| formula | symmetry | experimental value | functional | ε_s |
|---|---|---|---|---|
| yttrium scandate | R3c | YScO3 (amorphous): static permittivity 17 (film) | PBEsol | 18.6 |